r²SCAN+rVV10 predicts that C10H12ClN3O [P-1] has a B0 of 15 GPa.

r²SCAN+rVV10 predicts that CsGdZnTeSe2 [Cmcm] has a conduction-band effective mass along c of 12 mₑ and an electron mass parallel to the a-axis of 26 mₑ.

r²SCAN gives tetragonal InLaY [No. 107] an interband imaginary permittivity ε″ at 0.5 eV of 34, an interband imaginary permittivity ε″ at 0.75 eV of 40, an interband imaginary permittivity ε″ at 1 eV of 34, an interband imaginary permittivity ε″ at 1.25 eV of 32, an interband imaginary permittivity ε″ at 1.5 eV of 25 and an interband imaginary permittivity ε″ at 2 eV of 21.

r²SCAN+rVV10 gives trigonal Ac2GeI2 [No. 164] a theoretical smallest direct gap including spin–orbit coupling (SOC) of 0.56 eV.

r²SCAN+rVV10 predicts that Sr2YAlTe5 [Cmc21] has an Y-site Vzz of -1.12 ×10²¹ V/m², a quadrupole asymmetry parameter for yttrium of 0.49, an Al-site Vzz of -1.29 ×10²¹ V/m², a quadrupole asymmetry parameter for aluminum of 0.49, a magnitude of the Al quadrupole coupling constant of 4.57 MHz and a highest ν_NQR(Al) of 1.31 MHz.

r²SCAN+U+rVV10 predicts that rhombohedral I8Mn3V [No. 166] has an absolute value of the spin moment μS at the Mn site (SOC included) of 4.63 μ_B and an absolute value of the spin moment μS at the V site (SOC included) of 2.70 μ_B.

r²SCAN+rVV10 predicts that monoclinic C16H10HgN4S4 [No. 5] has a Hg 5d orbital occupancy per atom of 9.9, a Hg 5d-band center vs. VBM (occupied states) of -6.24 eV, a C 2p orbital occupancy per atom of 2.7, a C 2p-band center vs. VBM (occupied states) of -4.71 eV, a N 2p orbital occupancy per atom of 3.6 and a N 2p-band center vs. VBM (occupied states) of -3.75 eV.

r²SCAN predicts that cubic Co2MoZn [No. 225] has an electronic DOS at the Fermi energy of 0.26 per eV per atom.